Computed values

formula, space group, case, functional, remark, result
Fr2VBr6, Fm-3m, -, PBEsol, -, density of states within about 0.4 eV of the Fermi level 0.454 states/eV per atom; spin polarisation near the Fermi level 98.81 %; largest spin moment on one atom 1.069 μB
ScPtIn2, Cmcm, "(001) surface, 3.8 Å film", HSE06, -, computed band gap 0.00 eV
Hf3Co3Ga, Cmcm, "neutral Hf-on-Ga antisite (HfGa), 42-atom cell", HSE06, -, density of states within about 0.4 eV of the Fermi level 0.527 states/eV per atom
SrMg6Ga2, P4/mmm, "Cd on the Mg site (CdMg) (site 1 of 3), 1 in 24", HSE12s, -, density of states within about 0.4 eV of the Fermi level 0.340 states/eV per atom
Mn2CoNi, I-4m2, -, PBEsol, doubtful, lattice constant a 3.481 Å; lattice constant c 7.071 Å
TiMnCoGe, F-43m, "neutral Ge-on-Co antisite (GeCo), 32-atom cell", optPBE-vdW, doubtful, computed gap between filled and empty levels 0.000 eV
fcc Fe, -, "Cd on a lattice site (CdFe), 1 in 27", r²SCAN+rVV10, -, density of states within about 0.4 eV of the Fermi level 0.842 states/eV per atom; spin polarisation near the Fermi level -68.61 %; net spin moment of the cell 73.42 μB; largest spin moment on one atom 2.948 μB
B8 AlP, -, "(10-10) facet, 9.3 Å film", r2SCAN, -, surface energy 1.18 J/m²
MnFeGe, Pmmn, "(010) facet, 3.8 Å film", mBEEF, -, work function 4.57 eV
PtAg2, P2/m, "(100) facet, 13.8 Å film", r2SCAN, -, mean distance to the nearest neighbour 2.787 Å; distance between the film's outermost nuclei 11.96 Å; shortest distance between two atoms 2.708 Å
Pt2SSe3, -, "neutral S vacancy defect (VS) (site 1 of 2) in a sheet, 36-atom cell, from the pure elements", WC, doubtful: it includes the strain energy of another functional's geometry, formation energy 2.24 eV
VNbCSn, P-3m1, "Zr on the vanadium site (Zr_V), 1 in 8", vdW-DF2, -, density of states within about 0.4 eV of the Fermi level 0.617 states/eV per atom
Ti2MoAl3, -, "(100) film, about 8 Å thick (on the ordered crystal's own axes)", vdW-DF-cx, -, work function 4.29 eV
In4AlAs3Sb2, Cm, "(010) facet, 6.5 Å film", HSE06, -, computed band gap 0.93 eV
Ag4Cu, I4/mmm, "neutral Cu-on-Ag antisite (CuAg) (next to 8 Ag and 4 Cu), 25-atom cell, Cu-rich", PBEsol, -, formation energy 0.27 eV
PbGe2Se3, Cmcm, -, PET-OMat-S (machine-learned potential), -, highest zone-centre vibration of the computed cell 163.2 cm⁻¹